Simulation summary

Ti₆GaSi (titanium gallium silicide) in P6̄m2, point defect Ge(Si), 1/6 substitution by LDA (remark: doubtful: it includes the strain energy of another functional's geometry) → substitution energy 0.2 eV
Ti₂Hf₂GeSi₇ in C2 by LDA → density of states within about 0.4 eV of the Fermi level 0.357 states/eV per atom